Simulation summary

MACE-MPA-0 (machine-learned potential) gives Ba3 Ge1 Se4 (Pm-3m, no. 221) a bulk modulus of 43 GPa.